CdS [I4/mmm, tetragonal], neutral interstitial S, 32-atom supercell at +3% (001) epitaxial strain by PBEsol => largest host-atom relaxation distance 0.980 angstrom